First-principles data

- SnZr4C2Se in P-6m2, -2.25% (0001) biaxial strain: LDA near-Fermi-level density of states (DOS, window half-width ≈ 0.2 eV) 0.323 states/eV per atom
- A7 P in R-3m: HSE12s near-Fermi-level density of states (DOS, window half-width ≈ 0.2 eV) 0.122 states/eV per atom